Computed values

Compound & Space group & Case & Functional & Result \\
\hline
beta-NbH & - & (1 1 0) surface plane, terminated by half a plane of Nb over NbH$_{2}$ & DFT-r2SCAN & shift of the outer Nb atoms toward the vacuum, relative to the slab midplane -0.28 Å \\
CuCdAlTe3 & Cm & (010) surface, ending in CuCdAlTe3 over CuCdAlTe3 & r2SCAN+rVV10 & shift of the outer Cd atoms toward the vacuum, relative to the slab midplane -0.56 Å; shift of the outer Al atoms toward the vacuum, relative to the slab midplane -0.62 Å; shift of the outer Cu atoms toward the vacuum, relative to the slab midplane -0.61 Å \\